First-principles data

Calculations on Cd1 Cr3 Mg1 O8 [P6_3mc] with PBE+U yield a unit cell dimension a of 5.917 angstrom and a c-axis lattice parameter of 10.03 angstrom.
With PBEsol, we obtain for Ba3SnTi2O9 [Cmm2] (remark: doubtful) a direction-averaged hole mass m_h (harmonic mean) of 1.087 m_0.
Calculations on Na3NbO8 [I-42m] (-1% biaxial strain in the (001) plane) with PBE yield an average volume per atom of 12.9 Å³/atom.
Calculations on ordered HfS0.5Se1.5 [P3m1] with PBE+D3(BJ) yield a B_0 of 38 GPa.
With PBEsol, we obtain for Al1 Co1 Ni1 Pt1 [Pmmm] a total magnetic moment per atom of 0.45 μB/atom.
Calculations on C1 N2 Nb2 W1 [Imm2] with PBE yield a formation energy from the elements of -0.76 eV per atom.
With PBE+U, we obtain for Ca1 Co4 Mn1 O8 [F-43m] a formation energy from the elements of -1.71 eV per atom.
With r²SCAN, we obtain for Zn3CdS2SeTe [Cm] (+1% biaxial strain in the (001) plane) a longest Te bond length in the first coordination shell of 2.735 angstrom and an out-of-plane strain normal to (001) of -0.865 %.
With MACE-MPA-0 (machine-learned potential), we obtain for ordered AlTe0.25Se0.25S0.5 [Fmm2] (remark: doubtful: it relaxed to a cell whose proportions differ from the given one's by over 8%) a frequency of the lowest Γ-point optical mode (negative values denote imaginary frequencies) of -112.7 cm^-1.
With WC, we obtain for As1 Ga1 La1 Zn2 [P4/nmm] an average volume per atom of 19.6 Å³/atom.
Calculations on Ca1 Hf1 O6 Sn1 Sr1 [I-4] with PBE yield a calculated bandgap of 4.17 eV.
Calculations on antifluorite Na2Te with LDA yield a Poisson's ratio (Voigt–Reuss–Hill average) of 0.276, a longitudinal wave velocity of the polycrystalline aggregate of 3.505 km s⁻¹, a v_t (polycrystal) of 1.951 km s⁻¹ and a Debye temperature Θ_D from the average sound velocity of 208.1 K.
Calculations on Ga10 Lu3 Ni1 [Cm] with PBE yield an average volume per atom of 18.2 Å³/atom.
Calculations on FePtPdNi [Pmmm] with optB86b-vdW yield a total magnetic moment per atom of 1.16 μB/atom.
Calculations on Fe1 Li2 S3 [Cm] with PBEsol yield an average distance from the S site to its first coordination shell of 2.242 angstrom.
With r²SCAN+rVV10, we obtain for Au1 Pd1 Sn8 [C222] (remark: doubtful) a near-Fermi-level density of states (DOS, window half-width ≈ 0.2 eV) of 0.402 states/eV per atom.
Calculations on Bi1 Na1 [P4/mmm] with PET-MAD-S 1.6 (machine-learned potential) yield an average volume per atom of 28.3 Å³/atom.
With EAM (force field), we obtain for Au1 Ni3 [Pmmm] a frequency of the lowest Γ-point optical mode (negative values denote imaginary frequencies) of 90.09 cm^-1.
Calculations on Mo6 S8 Sb1 [R-3] (+4.5% biaxial strain parallel to (0001)) with r²SCAN yield an out-of-plane strain normal to (0001) of -1.793 %.
Calculations on ordered CoNiGe0.5Si1.5 [Pm] (-1.5% biaxial strain parallel to (001)) with PBEsol yield a near-Fermi-level density of states (DOS, window half-width ≈ 0.2 eV) of 0.384 states/eV per atom.
Calculations on Ni [Fm-3m] with SevenNet-l3i5 (machine-learned potential) yield a B_0 of 216 GPa. In experiments on Ni (Fm-3m), the bulk modulus is 186 GPa (300 K).
With r²SCAN, we obtain for ordered Ge0.875Si0.125 [Cmm2] (+2% biaxial strain parallel to (001)) a longest Ge bond length in the first coordination shell of 2.514 angstrom and an out-of-plane strain normal to (001) of -0.712 %.
Calculations on O2 Si1 [I4_1/amd] with PBEsol yield a calculated bandgap of 6.09 eV. Experimentally, O2 Si1 (phase not stated) has a band gap of 9.0 eV (300 K).
With RPBE, we obtain for berlinite AlPO4 [P3_221] (at 5 gigapascals) (remark: doubtful) a direction-averaged hole mass m_h (harmonic mean) of 4.934 m_0.